DFT results

[r2SCAN] Zr2CoGe(010) slab [P21/m], slab thickness = 11.2 Å: density of states within about 0.2 eV of the Fermi level = 0.798 states/eV per atom